Simulation summary

transition-state theory on HSE06-D3(BJ)//r²SCAN+rVV10 gives the reaction OH* + OctPO3H2 → C8H18O3P* + H2O (OctPO3H2 = octylphosphonic acid) on a-Al2O3 with a surface OH coverage of 7.2 per nm² (cell footprint 2.22 nm², gas pressure set to 10 Pa) (remark: r2SCAN+rVV10 missed its lab check on sticking probabilities; no saddle was found; one patch of a glass that a learned potential made; the path is probably at a poor site; the slab has a lower form; with estimated vibrations) a log10 of the reactive sticking coefficient at 250 °C of 0.0.

transition-state theory on rev-vdW-DF2//r²SCAN+rVV10 gives the reaction Ru(tmm)(CO)3 → Ru(tmm)(CO)2* + CO* (Ru(tmm)(CO)3 = tricarbonyl(trimethylenemethane)ruthenium) at a full inhibitor layer of acetylacetone (enol) (bound by Hacac → C5H7O2* + ½ H2; 3.4 per nm²) on bare TiN(100) surface (cell footprint 1.78 nm², gas pressure set to 10 Pa) (remark: not checked against measurements; from a constrained structure, not a true saddle; with estimated vibrations) a log10 of the reactive sticking coefficient at 250 °C of -37.2.

transition-state theory with Eckart tunneling on ωB97M-V//ωB97X-D3(BJ) gives the gas-phase ligand exchange Si(CH3)3(N(CH3)2) + AlH3 → SiH(CH3)3 + AlH2(N(CH3)2) (remark: not checked against measurements; overstated, as the saddle lies below the reactants) a log10(k∞/k_coll) at 100 °C of -4.4, a log10(k∞/k_coll) at 200 °C of -4.7, a log10(k∞/k_coll) at 300 °C of -4.9 and a log10(k∞/k_coll) at 400 °C of -5.0.

transition-state theory on r²SCAN+rVV10 predicts that the reaction Ru(cymene)(chd) → RuC16H20* + H* + H* (in which further bonds part too; Ru(cymene)(chd) = (1,3-cyclohexadiene)(p-cymene)ruthenium) on W (110), bare (cell footprint 1.13 nm², gas pressure set to 10 Pa) (remark: this method missed its lab check on sticking probabilities; from a constrained structure, not a true saddle; with estimated vibrations) has a log10 of the reactive sticking coefficient at 250 °C of 0.0.